Relaxed structures from a DFT study of these cases:
- the sublimation Ti2(hmds)2(C3H9NSi)2(NMe2)2(s) → Ti2(hmds)2(C3H9NSi)2(NMe2)2(g) (C3H9NSi has SMILES C[Si](C)(C)[N-2]); molecular crystal
- the sublimation 1/2 Ti2(hmds)2(C3H9NSi)2(NMe2)2(s) → TiC11H33N3Si3(g) (C3H9NSi has SMILES C[Si](C)(C)[N-2]); molecular crystal
- solid Ti2(hmds)2(C3H9NSi)2(NMe2)2 (C3H9NSi has SMILES C[Si](C)(C)[N-2]); molecular crystal
- gaseous Ti2(hmds)2(C3H9NSi)2(NMe2)2 (C3H9NSi has SMILES C[Si](C)(C)[N-2])
- gaseous TiC11H33N3Si3, the monomer of Ti2(hmds)2(C3H9NSi)2(NMe2)2 (C3H9NSi has SMILES C[Si](C)(C)[N-2])

They can include metastable forms, forms that only their symmetry keeps from distorting, and reference structures, such as a clean host or a free molecule. Many lattices were held, and may come from another functional.

The crystal (TiC11H33N3Si3), relaxed in rev-vdW-DF2 with the lattice free:
{"group": "C2/c", "cell": {"a": 22.109, "b": 9.06, "c": 18.989, "beta": 93.47}, "sites": [["C", "8f", 0.0032, 0.3387, 0.3858], ["C", "8f", 0.0308, 0.0431, 0.8923], ["C", "8f", 0.0894, 0.0864, 0.2678], ["C", "8f", 0.0985, 0.4934, 0.9701], ["C", "8f", 0.1121, 0.2654, 0.6314], ["C", "8f", 0.1121, 0.4573, 0.3142], ["C", "8f", 0.1305, 0.0778, 0.0525], ["C", "8f", 0.1634, 0.1043, 0.8701], ["C", "8f", 0.1769, 0.4367, 0.138], ["C", "8f", 0.2365, 0.28, 0.7041], ["C", "8f", 0.2381, 0.0702, 0.0815], ["H", "8f", 0.0079, 0.0332, 0.1131], ["H", "8f", 0.0113, 0.2685, 0.1594], ["H", "8f", 0.0153, 0.291, 0.0665], ["H", "8f", 0.0181, 0.448, 0.1231], ["H", "8f", 0.0199, 0.138, 0.8572], ["H", "8f", 0.0337, 0.0852, 0.9468], ["H", "8f", 0.0519, 0.1648, 0.2575], ["H", "8f", 0.0745, 0.4748, 0.5169], ["H", "8f", 0.0766, 0.0173, 0.7402], ["H", "8f", 0.0783, 0.3886, 0.9502], ["H", "8f", 0.0832, 0.2749, 0.5822], ["H", "8f", 0.0876, 0.318, 0.6739], ["H", "8f", 0.0885, 0.4355, 0.8077], ["H", "8f", 0.0918, 0.0128, 0.0308], ["H", "8f", 0.1006, 0.3913, 0.2666], ["H", "8f", 0.1169, 0.1474, 0.644], ["H", "8f", 0.124, 0.0975, 0.1092], ["H", "8f", 0.1287, 0.4077, 0.1296], ["H", "8f", 0.1295, 0.1876, 0.0264], ["H", "8f", 0.1295, 0.1313, 0.2437], ["H", "8f", 0.1435, 0.2061, 0.8465], ["H", "8f", 0.1461, 0.4723, 0.9872], ["H", "8f", 0.1612, 0.4789, 0.3161], ["H", "8f", 0.1805, 0.1312, 0.9243], ["H", "8f", 0.1924, 0.3984, 0.1912], ["H", "8f", 0.2019, 0.3744, 0.0995], ["H", "8f", 0.2024, 0.0749, 0.8395], ["H", "8f", 0.2162, 0.3062, 0.7544], ["H", "8f", 0.2169, 0.1769, 0.2934], ["H", "8f", 0.2213, 0.4994, 0.9195], ["H", "8f", 0.2286, 0.0907, 0.1374], ["H", "8f", 0.239, 0.1588, 0.6997], ["H", "8f", 0.249, 0.1789, 0.0583], ["N", "8f", 0.1267, 0.199, 0.4157], ["N", "8f", 0.1869, 0.0001, 0.0436], ["N", "8f", 0.2229, 0.3248, 0.5481], ["Si", "8f", 0.0879, 0.3661, 0.3975], ["Si", "8f", 0.1034, 0.0435, 0.3648], ["Si", "8f", 0.1885, 0.3578, 0.6276], ["Ti", "8f", 0.1967, 0.1679, 0.4839]]}

A free molecule (22 C, 66 H, 6 N, 6 Si and 2 Ti atoms), relaxed in rev-vdW-DF2:
102
pbc="F F F"
H -3.915 -2.247 1.441
H -3.926 -0.474 1.632
H -3.498 -1.525 3.019
H -1.344 -2.866 2.842
H -0.288 -2.56 1.435
H -1.835 -3.433 1.22
H 3.915 2.247 -1.441
H 3.926 0.474 -1.632
H 3.498 1.525 -3.019
H 1.344 2.866 -2.842
H 0.288 2.56 -1.435
H 1.835 3.433 -1.22
H -4.982 3.231 0.394
H -4.34 4.796 -0.149
H -4.311 4.381 1.577
H -1.692 2.152 -1.934
H -2.623 3.647 -2.193
H -3.463 2.133 -1.799
H -1.205 5.069 1.372
H -1.407 5.383 -0.368
H -0.18 4.225 0.196
H -1.573 -0.136 3.748
H -0.572 1.245 4.27
H -2.098 0.893 5.101
H -1.129 4.088 3.552
H -2.414 3.802 4.744
H -2.797 4.6 3.206
H -4.673 2.224 4.28
H -4.649 0.711 3.355
H -5.046 2.242 2.543
H 4.982 -3.231 -0.394
H 4.34 -4.796 0.149
H 4.311 -4.381 -1.577
H 1.692 -2.152 1.934
H 2.623 -3.647 2.193
H 3.463 -2.133 1.799
H 1.205 -5.069 -1.372
H 1.407 -5.383 0.368
H 0.18 -4.225 -0.196
H 1.573 0.136 -3.748
H 0.572 -1.245 -4.27
H 2.098 -0.893 -5.101
H 1.129 -4.088 -3.552
H 2.414 -3.802 -4.744
H 2.797 -4.6 -3.206
H 4.673 -2.224 -4.28
H 4.649 -0.711 -3.355
H 5.046 -2.242 -2.543
H 0.94 -0.408 4.092
H 2.251 0.677 4.614
H 2.633 -0.855 3.797
H 1.589 3.258 1.458
H 2.223 3.164 3.121
H 0.494 2.865 2.8
H 3.921 -0.108 0.965
H 4.387 0.95 2.314
H 3.86 1.661 0.772
H -0.94 0.408 -4.092
H -2.251 -0.677 -4.614
H -2.633 0.855 -3.797
H -1.589 -3.258 -1.458
H -2.223 -3.164 -3.121
H -0.494 -2.865 -2.8
H -3.921 0.108 -0.965
H -4.387 -0.95 -2.314
H -3.86 -1.661 -0.772
N -2.003 -1.34 1.518
N 2.003 1.34 -1.518
N -2.109 1.871 1.298
N 2.109 -1.871 -1.298
N 0.755 0.147 1.063
N -0.755 -0.147 -1.063
C -3.396 -1.392 1.92
C -1.333 -2.603 1.762
C 3.396 1.392 -1.92
C 1.333 2.603 -1.762
C -4.182 3.97 0.566
C -2.56 2.727 -1.588
C -1.198 4.598 0.379
C -1.605 0.902 4.113
C -2.187 3.808 3.664
C -4.403 1.781 3.306
C 4.182 -3.97 -0.566
C 2.56 -2.727 1.588
C 1.198 -4.598 -0.379
C 1.605 -0.902 -4.113
C 2.187 -3.808 -3.664
C 4.403 -1.781 -3.306
C 1.927 -0.011 3.815
C 1.51 2.711 2.411
C 3.677 0.837 1.477
C -1.927 0.011 -3.815
C -1.51 -2.711 -2.411
C -3.677 -0.837 -1.477
Si -2.48 3.223 0.224
Si -2.562 2.08 2.995
Si 2.48 -3.223 -0.224
Si 2.562 -2.08 -2.995
Si 1.915 0.892 2.155
Si -1.915 -0.892 -2.155
Ti -1.138 0.225 0.808
Ti 1.138 -0.225 -0.808

A free molecule (22 C, 66 H, 6 N, 6 Si and 2 Ti atoms), relaxed in rev-vdW-DF2:
102
pbc="F F F"
H 2.35 3.346 2.434
H 0.595 3.272 2.741
H 1.25 4.44 1.553
H 2.299 3.474 -0.575
H 2.194 1.707 -0.812
H 3.278 2.379 0.442
H -2.35 -3.346 -2.434
H -0.595 -3.272 -2.741
H -1.25 -4.44 -1.553
H -2.299 -3.474 0.575
H -2.194 -1.707 0.812
H -3.278 -2.379 -0.442
H -2.33 1.881 5.107
H -3.849 0.961 5.132
H -3.793 2.556 4.354
H -1.368 -1.405 2.737
H -2.551 -1.465 4.067
H -1.044 -0.546 4.258
H -5.025 0.941 1.864
H -4.87 -0.581 2.772
H -4.129 -0.42 1.162
H -0.562 4.027 -0.031
H -2.173 3.831 -0.77
H -1.811 5.275 0.192
H -4.613 3.022 0.688
H -4.412 4.65 1.372
H -4.747 3.277 2.445
H -2.629 5.034 3.559
H -0.989 5.155 2.891
H -1.4 3.835 4.008
H 2.33 -1.881 -5.107
H 3.849 -0.961 -5.132
H 3.793 -2.556 -4.354
H 1.368 1.405 -2.737
H 2.551 1.465 -4.067
H 1.044 0.546 -4.258
H 5.025 -0.941 -1.864
H 4.87 0.581 -2.772
H 4.129 0.42 -1.162
H 0.562 -4.027 0.031
H 2.173 -3.831 0.77
H 1.811 -5.275 -0.192
H 4.613 -3.022 -0.688
H 4.412 -4.65 -1.372
H 4.747 -3.277 -2.445
H 2.629 -5.034 -3.559
H 0.989 -5.155 -2.891
H 1.4 -3.835 -4.008
H -0.814 3.325 -2.476
H -2.16 3.035 -3.604
H -0.534 2.419 -3.977
H -3.726 0.083 -1.17
H -4.154 1.319 -2.379
H -3.515 1.803 -0.786
H -0.74 -0.772 -3.89
H -2.174 0.039 -4.555
H -2.363 -1.228 -3.322
H 0.814 -3.325 2.476
H 2.16 -3.035 3.604
H 0.534 -2.419 3.977
H 3.726 -0.083 1.17
H 4.154 -1.319 2.379
H 3.515 -1.803 0.786
H 0.74 0.772 3.89
H 2.174 -0.039 4.555
H 2.363 1.228 3.322
N 1.211 2.411 0.912
N -1.211 -2.411 -0.912
N -1.793 1.715 1.848
N 1.793 -1.715 -1.848
N -0.522 0.605 -1.041
N 0.522 -0.605 1.041
C 1.351 3.41 1.956
C 2.291 2.493 -0.053
C -1.351 -3.41 -1.956
C -2.291 -2.493 0.053
C -3.224 1.629 4.515
C -1.832 -0.816 3.538
C -4.339 0.115 2.101
C -1.64 4.187 0.123
C -4.199 3.58 1.541
C -1.78 4.445 3.175
C 3.224 -1.629 -4.515
C 1.832 0.816 -3.538
C 4.339 -0.115 -2.101
C 1.64 -4.187 -0.123
C 4.199 -3.58 -1.541
C 1.78 -4.445 -3.175
C -1.254 2.588 -3.162
C -3.43 1.058 -1.59
C -1.737 -0.38 -3.633
C 1.254 -2.588 3.162
C 3.43 -1.058 1.59
C 1.737 0.38 3.633
Si -2.754 0.707 2.933
Si -2.324 3.394 1.691
Si 2.754 -0.707 -2.933
Si 2.324 -3.394 -1.691
Si -1.691 0.962 -2.303
Si 1.691 -0.962 2.303
Ti -0.243 1.159 0.771
Ti 0.243 -1.159 -0.771

A free molecule (11 C, 33 H, 3 N, 3 Si and 1 Ti atoms), relaxed in rev-vdW-DF2:
51
pbc="F F F"
H 3.999 1.907 1.034
H 3.289 0.288 0.752
H 3.149 1.058 2.355
H 1.598 2.955 2.647
H 0.665 3.534 1.231
H 2.425 3.854 1.347
H -2.519 2.477 2.244
H -3.888 3.305 1.459
H -2.244 3.98 1.331
H -3.418 -0.156 -1.03
H -4.664 0.731 -0.114
H -3.359 -0.12 0.749
H -2.433 3.971 -1.792
H -4.095 3.34 -1.665
H -2.886 2.478 -2.649
H 3.745 -1.755 -1.226
H 3.35 -2.378 -2.852
H 2.908 -3.312 -1.404
H 0.706 1.032 -2.51
H 1.807 0.202 -3.549
H 2.472 0.894 -2.08
H -0.105 -3.324 -2.486
H 0.441 -2.365 -3.88
H -0.884 -1.767 -2.84
H 0.569 -0.338 2.915
H -1.071 -0.159 2.247
H -0.722 -1.457 3.418
H -2.162 -2.335 0.199
H -1.837 -3.554 1.459
H -1.151 -3.754 -0.169
H 1.084 -3.864 2.586
H 2.362 -2.749 2.041
H 1.719 -3.982 0.93
N -0.848 1.628 -0.327
N 1.879 1.865 0.848
N 0.764 -1.083 -0.151
Ti 0.708 0.886 -0.316
C 3.133 1.252 1.262
C 1.626 3.112 1.549
C -2.823 3.042 1.348
C -3.591 0.48 -0.146
C -3.033 3.05 -1.719
C 2.986 -2.293 -1.815
C 1.594 0.349 -2.479
C 0.081 -2.298 -2.841
C -0.314 -0.896 2.561
C -1.393 -3.011 0.608
C 1.444 -3.272 1.728
Si -2.521 2.033 -0.216
Si 1.321 -1.43 -1.732
Si 0.134 -2.049 1.143

A free molecule (11 C, 33 H, 3 N, 3 Si and 1 Ti atoms), relaxed in rev-vdW-DF2:
51
pbc="F F F"
H 1.966 -1.308 -4.228
H 0.586 -0.234 -3.831
H 0.367 -2.013 -3.87
H 1.351 -3.371 -2.058
H 2.225 -2.553 -0.735
H 2.968 -2.676 -2.36
H -3.014 0.748 -2.675
H -3.876 2.147 -1.984
H -3.292 0.843 -0.92
H -0.147 3.931 -3.078
H -1.904 4.129 -3.303
H -1.055 2.755 -4.056
H -1.68 2.908 0.806
H -2.32 4.217 -0.22
H -0.563 4.043 0.009
H -0.022 -3.592 2.345
H -1.67 -3.35 2.975
H -0.32 -2.409 3.643
H -1.931 -1.506 -0.911
H -2.763 -2.722 0.089
H -1.127 -3.051 -0.537
H -1.836 0.223 3.054
H -3.201 -0.687 2.366
H -2.404 0.587 1.408
H 3.359 0.185 -0.188
H 2.252 1.631 -0.103
H 3.545 1.439 1.024
H 0.65 0.76 3.93
H 0.613 1.994 2.65
H 2.111 1.712 3.584
H 3.789 -0.827 3.122
H 3.3 -2.037 1.904
H 2.398 -1.895 3.428
N -0.126 1.201 -1.41
N 1.401 -1.246 -2.183
N 0.472 -0.762 0.965
Ti 0.945 -0.002 -0.795
C 1.063 -1.193 -3.595
C 2.015 -2.515 -1.817
C -3.049 1.437 -1.816
C -1.102 3.387 -3.155
C -1.504 3.483 -0.117
C -0.732 -2.834 2.713
C -1.782 -2.266 -0.125
C -2.228 -0.228 2.128
C 2.786 0.846 0.492
C 1.24 1.221 3.121
C 2.923 -1.319 2.649
Si -1.405 2.34 -1.617
Si -1.031 -1.497 1.418
Si 1.757 -0.075 1.866
